Calculated properties

orthorhombic TaMnIrRh [#47]
functional: WC
remark: doubtful: it includes the strain energy of another functional's geometry
energy of mixing from TaMnIr2 and TaMnRh2 in the P4/mmm structure: -3.232 meV/atom